PtPdCo2Si4 (space group Pm); PET-OMat-S (machine-learned potential); bulk modulus 175 GPa
Hf3TiN4 (space group Cmmm), +2% biaxial strain parallel to (100), zero out-of-plane strain; LDA; electronic density of states near the Fermi level (within about 0.2 eV) 0.373 states/eV per atom
Co10B4CTe (space group I422), biaxially strained by -1% in the (001) plane; MACE-MPA-0 (machine-learned potential); strain energy per atom 2.090 meV per atom; ⟨σ_∥⟩ (tension positive) -3.635 GPa
Bi3AsSe6, 2D form, uniaxially strained by +4.8% along a shortest lattice vector; PW91+SOC (remark: doubtful); VBM depth below vacuum 5.9 eV